First-principles data

1. a-InGaZnO$_4$ at a low density of 4.75 g/cm³, O atom (neighbours Ga at 1.86 Å (which has 4 O), Ga at 1.87 Å (3 O), Ga at 1.94 Å (4 O); 3.0 Å from the defect) at an O vacancy with two H 3.0 Å away (charge +1; as H2; the missing O was bonded to 1 Ga and 2 Zn; the metals nearest to the vacant site are Ga at 1.8 Å, Zn at 2.6 Å, Zn at 2.8 Å, In at 3.1 Å and Ga at 3.7 Å): DFT-r2SCAN (remark: not checked against measurements; a learned potential made the glass; the structure isn't a minimum in HSE06; this form is never the stable one in HSE06) ¹⁷O isotropic hyperfine coupling constant -44.9 MHz, oxygen-17 principal hyperfine parameter A of smallest magnitude -33.2 MHz, ¹⁷O hyperfine coupling A$_{yy}$ (intermediate-magnitude principal value) -33.5 MHz, oxygen-17 principal hyperfine parameter A of largest magnitude -68.0 MHz